Crystal	Space group	Functional	Result
Hf2NiPt5	Pbam	DFT (r2SCAN)	optical dielectric constant (real part, 633 nm) 16; imaginary part of the dielectric constant at a wavelength of 633 nm 36
CeLi₂As₂	No. 164	DFT (r2SCAN)	Ce 5d orbital occupancy per atom 2.3; Ce 4f orbital occupancy per atom 1.0; band center ε_4f − E_VBM of occupied Ce states -0.45 eV; As 4s orbital occupancy per atom 1.6; band center ε_4s − E_VBM of occupied As states -9.32 eV; As 4p orbital occupancy per atom 4.0
Al₂ZnPt₅	No. 65	DFT (r2SCAN)	shear modulus of elasticity 93.4 GPa; E 246 GPa; Poisson's coefficient ν 0.32; ρ_calc 15.7 g/cc; bulk modulus −V(∂P/∂V) 224 GPa; universal anisotropy factor A_U 0.36
Na3Li(CO3)2	C2/m	DFT (r2SCAN)	distance between the nearest carbon and oxygen atoms 1.29 Å; distance between the nearest lithium and oxygen atoms 2.12 Å; distance between the nearest sodium and oxygen atoms 2.29 Å
AuAg₃Zr₄	No. 99	DFT (r2SCAN)	Zr 4d orbital occupancy per atom 3.1; normalized first moment of the occupied Zr 4d projected density of states about E_F -1.67 eV; Ag 4d orbital occupancy per atom 9.7; normalized first moment of the occupied Ag 4d projected density of states about E_F -5.39 eV; Au 5d orbital occupancy per atom 9.6; normalized first moment of the occupied Au 5d projected density of states about E_F -5.17 eV
SmPdAs	P63mc	DFT (r2SCAN)	optical dielectric constant (real part, 633 nm) 6.4; imaginary part of the dielectric constant at a wavelength of 633 nm 21
CuLuBaTe₂Se	No. 63	r²SCAN+rVV10	energy separation ΔE to the next valence band 0.05 eV
MoW₄V	No. 12	DFT (r2SCAN)	heat of formation -0.07 eV per atom